At the r2SCAN+rVV10 level, the reaction SiH2Cl2(g) → SiH2Cl* + Cl* (dissociative adsorption) at neighbouring atoms of two dimers in one row (bare Ge and bare Ge) on Si(001)-(2×1) with all other surface sites capped by H (2.36 nm² surface cell) shows a product-state bond length of the newly formed Si–Ge bond of 2.38 Å and a product-state bond length of the newly formed Cl–Ge bond of 2.19 Å.
According to r2SCAN+rVV10, the reaction SiH2Cl2(g) → SiHCl2* + H* (dissociative adsorption) at two bonded surface atoms (bare Ge and bare Ge) on hydrogen-passivated germanium (110) surface outside the reaction site (1.36 nm² surface cell) has a product-state bond length of the newly formed Si–Ge bond of 2.40 Å and a product-state bond length of the newly formed H–Ge bond of 1.54 Å.